First-principles data

Lu2Mn3NiGe4 in C222 was studied in DFT (PBEsol), where its energy of mixing from LuMn2Ge2 and LuNi2Ge2 in the I4/mmm structure equals 25.66 meV/atom, its Poisson's ratio (Hill average) equals 0.302, its longitudinal speed of sound in a polycrystal equals 4.788 km/s, its transverse speed of sound in a polycrystal equals 2.551 km/s and its elastic Debye temperature equals 340.2 K.